Computed values

PbMnSbO₆ (P312, no. 149) by r2SCAN+U (remark: the magnetic order is undecided) -> net moment 0.28 μB/atom
SnTaSe₂ (P-6m2, no. 187) by r2SCAN -> net moment 0.00 μB/atom
BaCuAs (P6₃/mmc, no. 194) by PBE -> net moment 0.00 μB/atom
NaMgVO₄ (Pnma, no. 62) by r2SCAN -> net moment 0.00 μB/atom
CsLaRh4As4 (P4mm) by r2SCAN+rVV10 (remark: the magnetic order is undecided) -> net moment 0.06 μB/atom
alpha-Zr₂N₂S by r2SCAN+rVV10 -> net moment 0.00 μB/atom
ScInSe₂ (R-3m, no. 166) by r2SCAN -> net moment 0.00 μB/atom
CaYPd6 (P4/mmm) by r2SCAN -> net moment 0.00 μB/atom
CeZrRe₄ (P6₃mc, no. 186) by PBE -> net moment 0.00 μB/atom
SnS2 (R-3m) by HSE06+D3 -> net moment 0.00 μB/atom
Ta₂RuPtSn₂ (P-4m2, no. 115) by PBE -> net moment 0.00 μB/atom
LiPt₂ (P6₃/mmc, no. 194) by PBE -> net moment 0.00 μB/atom